Calculated properties

Within LAK on r2SCAN geometries, ZnSe (F-43m) at a substitutional P doping level of 6.9×10²⁰ cm⁻³ (Se-site dopant fraction x = 3.12%) (periodic array of neutral dopants, at the undoped r2SCAN lattice, no spin-orbit coupling) (remark: not checked against measurements) is found to have a shift on doping of the lowest level into which the valence band edge splits of -0.455 eV, a spectral weight of the lowest level into which the valence band edge splits of 10 %, a shift on doping of the second-lowest level into which the valence band edge splits of 0.132 eV and a spectral weight of the second-lowest level into which the valence band edge splits of 89 %.

3C-SiC (space group F-43m) doped with 3.0×10²¹ cm⁻³ Cd occupying 6.25% of the Si sites (periodic array of neutral dopants, at the undoped r2SCAN lattice, no spin-orbit coupling) was studied in HSE06 on r2SCAN geometries (remark: not checked against measurements; its carriers are neither clearly free nor bound; the valence band edge is ill-defined), where its shift on doping of the lowest level into which the valence band edge splits (majority spin) equals -0.645 eV, its spectral weight of the lowest level into which the valence band edge splits (majority spin) equals 33 %, its shift on doping of the second-lowest level into which the valence band edge splits (majority spin) equals 0.250 eV and its spectral weight of the second-lowest level into which the valence band edge splits (majority spin) equals 57 %.

GaAs (F-43m) with F on 3.12% of the As sites (6.9×10²⁰ cm⁻³) (periodic array of neutral dopants, at the undoped r2SCAN lattice, site symmetry mm2, no spin-orbit coupling) was studied in r2SCAN (remark: not checked against measurements), where its shift on doping of the lowest level into which the valence band edge splits equals -0.136 eV, its spectral weight of the lowest level into which the valence band edge splits equals 56 %, its shift on doping of the second-lowest level into which the valence band edge splits equals -0.012 eV and its spectral weight of the second-lowest level into which the valence band edge splits equals 30 %.

Within HSE06 on r2SCAN+rVV10 geometries, 2H-phase WS2 (P63/mmc) with 4.17% Ti-for-W substitution (dopant concentration 7.7×10²⁰ cm⁻³) (bulk layered crystal, periodic array of neutral dopants, at the undoped r2SCAN+rVV10 lattice, no spin-orbit coupling) (remark: not checked against measurements; the valence band edge is ill-defined) is found to have a shift on doping of the lowest level into which the valence band edge splits of -0.685 eV, a spectral weight of the lowest level into which the valence band edge splits of 16 %, a shift on doping of the second-lowest level into which the valence band edge splits of 0.303 eV and a spectral weight of the second-lowest level into which the valence band edge splits of 83 %.

Within TASK on r2SCAN+rVV10 geometries, 2H-phase MoS2 (P63/mmc) with 2.08% Ge-for-S substitution (dopant concentration 7.7×10²⁰ cm⁻³) (bulk layered crystal, periodic array of neutral dopants, at the undoped r2SCAN+rVV10 lattice, no spin-orbit coupling) (remark: not checked against measurements; the valence band edge is ill-defined) is found to have a shift on doping of the lowest level into which the valence band edge splits of -0.227 eV, a spectral weight of the lowest level into which the valence band edge splits of 43 %, a shift on doping of the second-lowest level into which the valence band edge splits of 0.330 eV and a spectral weight of the second-lowest level into which the valence band edge splits of 54 %.

2H-MoSe2 (P63/mmc) with Sn on 4.17% of the Mo sites (6.7×10²⁰ cm⁻³) (bulk layered crystal, periodic array of neutral dopants, at the undoped r2SCAN+rVV10 lattice, no spin-orbit coupling) was studied in TASK on r2SCAN+rVV10 geometries (remark: not checked against measurements), where its shift on doping of the lowest level into which the valence band edge splits (minority spin) equals -0.238 eV, its spectral weight of the lowest level into which the valence band edge splits (minority spin) equals 35 %, its shift on doping of the second-lowest level into which the valence band edge splits (minority spin) equals -0.012 eV and its spectral weight of the second-lowest level into which the valence band edge splits (minority spin) equals 53 %.

antimony-doped cubic-phase SrTiO3 (Pm-3m) (Sb on 3.7% of Ti sites, 6.2×10²⁰ Sb atoms per cm³) (periodic array of neutral dopants, at the undoped r2SCAN lattice, no spin-orbit coupling) was studied in LAK on r2SCAN geometries (remark: not checked against measurements; forms that distort the whole host were lower), where its shift on doping of the lowest level into which the valence band edge splits equals -0.166 eV, its spectral weight of the lowest level into which the valence band edge splits equals 13 %, its shift on doping of the second-lowest level into which the valence band edge splits equals -0.029 eV and its spectral weight of the second-lowest level into which the valence band edge splits equals 86 %.

Within LAK on r2SCAN geometries, bulk Si (Fd-3m) containing Mg_Si defects at a site fraction of 1.56% (7.7×10²⁰ cm⁻³) (periodic array of neutral dopants, at the undoped r2SCAN lattice, no spin-orbit coupling) (remark: not checked against measurements; its carriers are neither clearly free nor bound; the valence band edge is ill-defined) is found to have a shift on doping of the lowest level into which the valence band edge splits (minority spin) of -0.344 eV, a spectral weight of the lowest level into which the valence band edge splits (minority spin) of 51 %, a shift on doping of the second-lowest level into which the valence band edge splits (minority spin) of 0.564 eV and a spectral weight of the second-lowest level into which the valence band edge splits (minority spin) of 47 %.

Within HSE06 on r2SCAN geometries, InAs (F-43m) with Cl on 3.12% of the As sites (5.6×10²⁰ cm⁻³) (periodic array of neutral dopants, at the undoped r2SCAN+rVV10 lattice, site symmetry mm2, no spin-orbit coupling) (remark: not checked against measurements; the host is distorted throughout the cell) is found to have a shift on doping of the lowest level into which the valence band edge splits of -0.097 eV, a spectral weight of the lowest level into which the valence band edge splits of 59 %, a shift on doping of the second-lowest level into which the valence band edge splits of 0.022 eV and a spectral weight of the second-lowest level into which the valence band edge splits of 29 %.

Se-substituted β-Ga2O3 (C2/m, Se on Ga sites, Se/(Se+Ga) = 4.17 at.%, 1.6×10²¹ cm⁻³) (periodic array of neutral dopants, site beside 4 O, at the undoped r2SCAN lattice, site symmetry m, no spin-orbit coupling) was studied in HSE06 on r2SCAN geometries (remark: not checked against measurements; another form is close in energy, and other methods may prefer it), where its shift on doping of the lowest level into which the valence band edge splits (majority spin) equals -0.072 eV, its spectral weight of the lowest level into which the valence band edge splits (majority spin) equals 13 %, its shift on doping of the second-lowest level into which the valence band edge splits (majority spin) equals 0.030 eV and its spectral weight of the second-lowest level into which the valence band edge splits (majority spin) equals 70 %.

heavily arsenic-doped ZnSe (F-43m, 1.4×10²¹ dopant atoms/cm³ on 6.25% of the selenium sites) (periodic array of neutral dopants, at the undoped r2SCAN lattice, no spin-orbit coupling) was studied in LAK on r2SCAN geometries (remark: not checked against measurements), where its shift on doping of the lowest level into which the valence band edge splits equals -0.454 eV, its spectral weight of the lowest level into which the valence band edge splits equals 19 %, its shift on doping of the second-lowest level into which the valence band edge splits equals 0.307 eV and its spectral weight of the second-lowest level into which the valence band edge splits equals 79 %.

4H-SiC (P63mc) with Se on 6.25% of the C sites (3.0×10²¹ cm⁻³) (periodic array of neutral dopants, site beside 4 Si (hexagonal), at the undoped r2SCAN lattice, site symmetry 3m, no spin-orbit coupling) was studied in HSE06 on r2SCAN geometries (remark: not checked against measurements; the structure may be peculiar to so small a cell; another form is close in energy, and other methods may prefer it), where its shift on doping of the lowest level into which the valence band edge splits equals -0.492 eV, its spectral weight of the lowest level into which the valence band edge splits equals 30 %, its shift on doping of the second-lowest level into which the valence band edge splits equals 0.228 eV and its spectral weight of the second-lowest level into which the valence band edge splits equals 66 %.

Within r2SCAN on r2SCAN+rVV10 geometries, 2H-phase MoSe2 (P63/mmc) with 2.08% Ge-for-Se substitution (dopant concentration 6.7×10²⁰ cm⁻³) (bulk layered crystal, periodic array of neutral dopants, at the undoped r2SCAN+rVV10 lattice, no spin-orbit coupling) (remark: not checked against measurements; the valence band edge is ill-defined) is found to have a shift on doping of the lowest level into which the valence band edge splits of -0.079 eV, a spectral weight of the lowest level into which the valence band edge splits of 80 %, a shift on doping of the second-lowest level into which the valence band edge splits of 0.556 eV and a spectral weight of the second-lowest level into which the valence band edge splits of 18 %.

Within LAK on r2SCAN geometries, In-doped MgZnO2 (Pmc2₁) with 3.12% of the Zn sites replaced by In (6.6×10²⁰ cm⁻³) (ordered alloy, periodic array of neutral dopants, at the undoped r2SCAN lattice, no spin-orbit coupling) (remark: not checked against measurements) is found to have a shift on doping of the lowest level into which the valence band edge splits of -0.065 eV, a spectral weight of the lowest level into which the valence band edge splits of 34 %, a shift on doping of the second-lowest level into which the valence band edge splits of 0.016 eV and a spectral weight of the second-lowest level into which the valence band edge splits of 60 %.

2H-phase MoS2 (P63/mmc) with 2.08% N-for-S substitution (dopant concentration 7.7×10²⁰ cm⁻³) (bulk layered crystal, periodic array of neutral dopants, at the undoped r2SCAN+rVV10 lattice, no spin-orbit coupling) was studied in TASK on r2SCAN+rVV10 geometries (remark: not checked against measurements), where its shift on doping of the lowest level into which the valence band edge splits equals -0.612 eV, its spectral weight of the lowest level into which the valence band edge splits equals 17 %, its shift on doping of the second-lowest level into which the valence band edge splits equals 0.176 eV and its spectral weight of the second-lowest level into which the valence band edge splits equals 80 %.

Within r2SCAN, Ge (Fd-3m) with Mg on 1.56% of the Ge sites (6.8×10²⁰ cm⁻³) (periodic array of neutral dopants, at the undoped r2SCAN lattice, no spin-orbit coupling, conduction band edge taken at L) (remark: not checked against measurements) is found to have a shift on doping of the lowest level into which the valence band edge splits of -0.686 eV, a spectral weight of the lowest level into which the valence band edge splits of 13 %, a shift on doping of the second-lowest level into which the valence band edge splits of 0.204 eV and a spectral weight of the second-lowest level into which the valence band edge splits of 84 %.